Calculated properties

We ran SCAN on the (110) surface of InAlAsSb (Pmn21) (11.2 Å film) and found that its calculated bandgap is 1.22 eV.
We ran r²SCAN on the (010) surface of Hf<sub>4</sub>O (Fdd2) (13.9 Å thick film) and found that its mean NN distance is 2.228 Å, its slab thickness between the outermost nuclei is 12.78 Å and its shortest interatomic distance is 2.078 Å.
We ran optPBE-vdW on the (010) surface of OsBiSe (P2<sub>1</sub>/c) (12.8 Å thick film) (remark: doubtful: it includes the strain energy of another functional's geometry) and found that its γ<sub>surf</sub> is 0.99 J/m2.
When the (001) surface of LaAu (Pnma) (5.9 Å thick film) is calculated with r²SCAN, the near-Fermi-level density of states (DOS, window half-width ≈ 0.2 eV) is 1.359 states/eV per atom.